Computed values

* GaInSe2, two-dimensional (2D) nanosheet, two layers, turned 180°, Se over a hollow: LDA (remark: doubtful) E_vac − E_VBM 5.9 eV
* PtSe2, sheet, two layers, parallel, Se over a deeper Se: r²SCAN+rVV10 E_vac − E_VBM 5.1 eV
* MoS2, sheet, two layers, parallel, S over S: LDA E_vac − E_VBM 5.9 eV
* Te2W, two-dimensional (2D) nanosheet, two layers, parallel, Te over Te: HSE06 E_vac − E_VBM 5.0 eV
* BiSbSe3, two-dimensional (2D) nanosheet, two layers, turned 180°, Se over Bi: PBE+D3(BJ) (remark: doubtful) E_vac − E_VBM 5.4 eV
* SeTeW, two-dimensional (2D) nanosheet, two layers, turned 180°, Se over a hollow: r2SCAN (remark: doubtful) E_vac − E_VBM 4.1 eV
* SnTe2Zn, two-dimensional (2D) nanosheet, two layers, parallel, Te over a hollow: PBEsol+D3(BJ) (remark: doubtful) E_vac − E_VBM 5.7 eV
* BeCSSi, two-dimensional (2D) nanosheet: PBEsol+D3(BJ) (remark: doubtful) E_vac − E_VBM 4.6 eV
* PtSSe, sheet: PBE (remark: doubtful) E_vac − E_VBM 6.3 eV
* Ge2Sb2S5, sheet: r²SCAN+rVV10 E_vac − E_VBM 5.5 eV
* PtO2, sheet: rSCAN E_vac − E_VBM 7.5 eV
* MoTe2, two-dimensional (2D) nanosheet, two layers, turned 180°, Te over a hollow: r2SCAN E_vac − E_VBM 5.0 eV
* InSe, two-dimensional (2D) nanosheet, two layers, turned 180°, Se over Se: PBEsol+D3(BJ) E_vac − E_VBM 5.6 eV
* BiScSe2Te, two-dimensional (2D) nanosheet, two layers, turned 180°, Te over a deeper Se: HSE06 (remark: doubtful) E_vac − E_VBM 3.9 eV
* Ga2SeTe, two-dimensional (2D) nanosheet, two layers, turned 180°, Te over Ga: LDA (remark: doubtful) E_vac − E_VBM 5.7 eV
* InS, sheet, two layers, turned 180°, S over S: PBE+D3(BJ) E_vac − E_VBM 6.2 eV
* BiSbSnTe4, two-dimensional (2D) nanosheet, two layers, parallel, Te over a deeper Te: optB88-vdW (remark: doubtful) E_vac − E_VBM 5.2 eV
* BiSbSeTe2, two-dimensional (2D) nanosheet, two layers, turned 180°, Te over Te: HSE06 (remark: doubtful) E_vac − E_VBM 5.1 eV
* S2Sn, two-dimensional (2D) nanosheet, two layers, parallel, S over Sn: MS2 E_vac − E_VBM 7.0 eV
* Bi2Te2S, sheet, two layers, turned 180°, Te over Te: PBE+D3(BJ) E_vac − E_VBM 5.2 eV
* CGe, two-dimensional (2D) nanosheet, two layers, turned 180°, C over C: rev-vdW-DF2 E_vac − E_VBM 4.8 eV
* PtS2, two-dimensional (2D) nanosheet, two layers, parallel, S over Pt: HSE06@PBE E_vac − E_VBM 6.5 eV
* S2W, two-dimensional (2D) nanosheet, two layers, turned 180°, S over S: HSE06@PBE E_vac − E_VBM 5.7 eV
* Cl2Mg, two-dimensional (2D) nanosheet, two layers, turned 180°, Cl over Cl: r²SCAN+D4 E_vac − E_VBM 8.6 eV
* Sb2Se2Te, two-dimensional (2D) nanosheet, two layers, turned 180°, Se over Sb: LDA (remark: doubtful) E_vac − E_VBM 4.9 eV
* Ge2SbBiSe5, sheet, two layers, parallel, Se over Se: RPBE (remark: doubtful) E_vac − E_VBM 4.9 eV
* BiSbTe3, two-dimensional (2D) nanosheet: PBE+D3 E_vac − E_VBM 5.1 eV
* InTe, sheet, two layers, turned 180°, Te over a hollow: HSE06 E_vac − E_VBM 5.4 eV
* S2Zr, two-dimensional (2D) nanosheet, two layers, parallel, S over a deeper S: LDA E_vac − E_VBM 6.7 eV
* GeSe, two-dimensional (2D) nanosheet, two layers, turned 180°, Ge over a hollow: HSE06@PBE (remark: doubtful) E_vac − E_VBM 5.9 eV
* Sb2SSeTe, sheet, two layers, parallel, Te over Sb: r²SCAN+D3(BJ) (remark: doubtful) E_vac − E_VBM 5.9 eV
* SSeW, two-dimensional (2D) nanosheet, two layers, turned 180°, S over Se: LAK (remark: doubtful) E_vac − E_VBM 4.4 eV